DFT results

copper (Cu) (Fm-3m, #225), cleavage along a (100) plane decorated with N interstitials, N areal density 3.92 nm⁻², i.e. 1 per 4 in-plane primitive cells, uncharged cell, interlayer spacing 1.79 Å at the cut; PBEsol on rescaled r2SCAN geometries (remark: not checked against measurements); change in work of separation per N solute atom vs. the undoped crystal, without surface relaxation: -1.46 eV; critical stress σ_c for rigid cleavage, estimated at the r²SCAN peak-stress opening: 20.3 GPa; relative shift of the maximum traction from the pure-crystal value, estimated at the opening of maximum traction in r2SCAN: -18.4 %